* ordered Cd0.5Zn0.5Se in R3m, +3% biaxial strain parallel to (0001): Stillinger-Weber (force field) energy relative to the unstrained cell 17.60 meV/atom, mean in-plane stress, positive in tension 3.632 GPa
* WSTe in R3m, under biaxial strain of +1% in the (0001) plane, other dimensions fixed: PBE+D3(BJ) energy relative to the unstrained cell 2.773 meV/atom, mean in-plane stress, positive in tension 2.211 GPa
* ordered CdS0.2Se0.8 in R3m, +2% biaxial strain parallel to (001): GGA-PBEsol energy relative to the unstrained cell 5.483 meV/atom, mean in-plane stress, positive in tension 1.716 GPa
* In8SeS4Te3 in Cmm2, +0.75% axial strain in the [001] direction: GGA-PBEsol energy relative to the unstrained cell 0.137 meV/atom, uniaxial stress, positive in tension 0.240 GPa